DFT results

Calculations on a C vacancy near the interface of SiO2 on the polar faces of 4H-SiC (model 3) (1.2 Å into the 4H-SiC from interface 1, the Si face, (0001), of 4H-SiC against SiO2, at a site bonded to 4 Si) with TASK (remark: one site in one model; the same calculation in HSE06 missed its lab check) yield a defect level (0/-1) above EV of 4H-SiC of 2.56 eV.